Calculated properties

Crystal, Space group, Case, Method, Result
BiO2, P42/mnm, at 8 GPa, r2SCAN meta-GGA, lattice constant a 4.998 Å; unit-cell parameter c 3.512 Å; theoretical density 9.121 g/cc; average nearest-neighbor distance ⟨d_NN⟩ 2.175 Å; shortest Bi nearest-neighbour distance 2.175 Å; longest Bi bond length in the first coordination shell 2.220 Å
ordered MnS0.5Se0.5, "P4mm, No. 99", "(001) biaxial strain, ε = +0.5%", DFT-LDA, calculated energy band gap 0.54 eV
Al5P4As, Cm, -, AM05, harmonic average of the effective mass of holes over crystal directions 0.355 m_e
NbCoSn, F-43m, -0.75% biaxial strain in the (001) plane, GW (G0W0@PBE), calculated energy band gap 0.92 eV